First-principles data

Crystal	System	Theory	Shortest bond from adsorbate Ta to surface Cu [Å]
Ta(NtBu)(NMe2)3 adsorbed on bare Cu(111)	coverage 0.67 per nm², intact	rev-vdW-DF2	2.89